HISS predicts that a neutral vacant In site in InGa₃AsSb₃ (space group No. 8) (32-atom simulation cell) has an electronic density of states near the Fermi level (within about 0.4 eV) of 0.306 states/eV per atom.
DFT-PBEsol gives a neutral Ga-on-Ca antisite in CaPt2Ga2 (space group P4/nmm) (30-atom cell) an electronic density of states near the Fermi level (within about 0.4 eV) of 0.377 states/eV per atom.
DFT-HSE06 predicts that I incorporated on the S sublattice (next to 2 Mo and 1 Ta) in a sheet of TaMoS₂Se₂ (1/12 substitution) has an electronic density of states near the Fermi level (within about 0.4 eV) of 0.243 states/eV per atom.
DFT-r2SCAN gives RuSn₂ (space group No. 140) an electronic density of states near the Fermi level (within about 0.4 eV) of 0.623 states/eV per atom.
DFT-HSE06 gives Ag incorporated on the Ir sublattice (site 3 of 3) in W₂Ru₃Ir₃ (space group No. 6) (1/12 substitution) an electronic density of states near the Fermi level (within about 0.4 eV) of 0.312 states/eV per atom.
DFT-PBEsol predicts that V2Ni3PtSi6 (space group Fmm2) has an electronic density of states near the Fermi level (within about 0.4 eV) of 0.690 states/eV per atom, a spin polarisation near the Fermi level of 9.92 %, a largest on-site spin moment of 0.200 μB and an enthalpy of mixing ΔH_mix from the P-4m2 end members VNi₂Si₃ and VPt₂Si₃ of 11.54 meV per atom.
DFT-r2SCAN predicts that Au incorporated on the Ni sublattice (site 2 of 2) in Pt₂Ni₃Cu₅ (space group No. 187) (11.1% Au substitution) has an electronic density of states near the Fermi level (within about 0.4 eV) of 0.728 states/eV per atom.
DFT-r2SCAN gives Ta₅WMo₆ (space group No. 71) an electronic density of states near the Fermi level (within about 0.4 eV) of 0.601 states/eV per atom.